Calculated properties

ScVAs$_{2}$ in R-3m, (0001)-plane biaxial strain: +1.6%, cell clamped out of plane / DFT (PBE) / electronic density of states near the Fermi level (within about 0.2 eV): 0.907 states/eV per atom / average v$_{F}$: 2.048 10⁵ m/s / spin polarization near the Fermi level: 80.61 % / maximum local spin moment: 1.929 μ_B
NiAgAl$_{2}$ in R3m, (0001)-plane biaxial strain: +3%, cell clamped out of plane / DFT (PBE) / electronic density of states near the Fermi level (within about 0.2 eV): 0.548 states/eV per atom / average v$_{F}$: 5.176 10⁵ m/s / mean in-plane stress (negative in compression): 5.657 GPa